Calculated properties

An ordered monolayer of the phosphonic acid C8H19O3P (R-PO(OH)2 → RPO3H* + ½ H2, R = octyl) on bare Cu(100) (5.26 molecules per nm², 2 per cell) was studied in rev-vdW-DF2 (remark: this kind of calculation missed its lab check; such changes were mostly too negative; a proton has passed between the heads, so the equation gives their average form), where its work function change upon coating equals -0.89 eV.

An ordered monolayer of the phosphonic acid C12H27O3P (R-PO(OH)2 → RPO3* + H2, R = dodecyl) on bare W(110) (4.72 molecules per nm², 1 per cell) was studied in r²SCAN+rVV10 on rev-vdW-DF2 geometries (remark: this kind of calculation missed its lab check; such changes were mostly too negative), where its work function change upon coating equals -1.76 eV.

An ordered monolayer of the carboxylic acid C5H10O2 (R-COOH → RCOO* + H*, R = butyl, H* on a surface anion) on adsorbate-free monoclinic HfO$_2$(-111) surface (4.58 molecules per nm², 2 per cell) was studied in optB88-vdW on rev-vdW-DF2 geometries (remark: this kind of calculation missed its lab check; such changes were mostly too negative), where its change in work function after coating, taken as the vacuum-level step with band bending neglected equals -1.54 eV.

An ordered monolayer of the amine C18H39N (R-NH2 → RNH2*, R = octadecyl) on pristine (110) facet of Mo (4.77 molecules per nm², 1 per cell) was studied in optB88-vdW on rev-vdW-DF2 geometries (remark: this kind of calculation missed its lab check; such changes were mostly too negative; noisy by about 0.05 eV), where its work function change upon coating equals -2.75 eV.

An ordered monolayer of the phosphonic acid C12H24F3O3P (R-PO(OH)2 → RPO3H* + H*, R = 12,12,12-trifluorododecyl, H* on a surface anion) on pristine α-Al$_2$O$_3$(0001) (3.41 molecules per nm², 2 per cell) was studied in optB88-vdW on rev-vdW-DF2 geometries (remark: this kind of calculation missed its lab check; such changes were mostly too negative; protons moved, so the layer isn't quite the equation's product; includes a rearrangement of the surface), where its change in work function after coating, taken as the vacuum-level step with band bending neglected equals 0.18 eV.

An ordered monolayer of the amine C10H6F17N (R-NH2 → RNH2*, R = 1H,1H,2H,2H-perfluorodecyl) on uncoated Cu$_2$O(111) substrate (2.15 molecules per nm², 2 per cell) was studied in rev-vdW-DF2 (remark: this kind of calculation missed its lab check; such changes were mostly too negative; a non-stoichiometric surface may be more stable; includes a rearrangement of the surface), where its change in work function after coating, taken as the vacuum-level step with band bending neglected equals -1.23 eV.

Within r²SCAN+rVV10 on rev-vdW-DF2 geometries, an ordered monolayer of the alkyne C8H6 (R-C≡CH → RCC* + ½ H2, R = phenyl) on bare Ru(0001) (3.17 molecules per nm², 1 per cell) (remark: this kind of calculation missed its lab check; such changes were mostly too negative) is found to have a work function change upon coating of -1.15 eV.

An ordered monolayer of the phosphonic acid C18H39O3P (R-PO(OH)2 → RPO3* + H2, R = octadecyl) on uncoated TiN(100) substrate (3.74 molecules per nm², 1 per cell) was studied in optB88-vdW on rev-vdW-DF2 geometries (remark: this kind of calculation missed its lab check; such changes were mostly too negative; noisy by about 0.05 eV), where its work function change upon coating equals 0.67 eV.

Within r²SCAN+rVV10 on rev-vdW-DF2 geometries, an ordered monolayer of the carboxylic acid C3H6O2 (R-COOH → RCOO* + ½ H2, R = ethyl) on pristine (0001) facet of Co (4.76 molecules per nm², 1 per cell) (remark: this kind of calculation missed its lab check; such changes were mostly too negative) is found to have a work function change upon coating of -1.63 eV.

An ordered monolayer of the carboxylic acid C19H38O2 (R-COOH → RCOO* + H*, R = octadecyl, H* on a surface anion) on TiO$_2$(101) (anatase, clean surface) (2.58 molecules per nm², 1 per cell) was studied in BEEF-vdW on rev-vdW-DF2 geometries (remark: this kind of calculation missed its lab check; such changes were mostly too negative), where its change in work function after coating, taken as the vacuum-level step with band bending neglected equals -1.01 eV.

An ordered monolayer of the aminosilane C8H21NSi (O-H* + R-SiMe2(NMe2) → O-SiMe2R* + HNMe2, R = butyl) on (101) face of α-cristobalite (SiO$_2$) bearing 4.9 single silanol groups per square nanometre (2.45 molecules per nm², 2 per cell) was studied in optB88-vdW on rev-vdW-DF2 geometries (remark: this kind of calculation missed its lab check; such changes were mostly too negative), where its change in work function after coating, taken as the vacuum-level step with band bending neglected equals -0.75 eV.